First-principles data

Formula & Space group & Case & Theory & Density of states within about 0.4 eV of the Fermi level [states/eV per atom] & Spin polarisation near the Fermi level [%] & Largest spin moment on one atom [μB] \\
\hline
Mo$_5$CrN$_6$ & C2/m & at the lattice parameters of Hf$_5$CrN$_6$ & optB86b-vdW & 0.716 & 13.74 & 2.818 \\